1. TiCr2Ir3 [P2/c]: r²SCAN average volume per atom 14 Å^3/atom
2. monoclinic YOsO4 [P2/c, monoclinic]: r²SCAN average volume per atom 12 Å^3/atom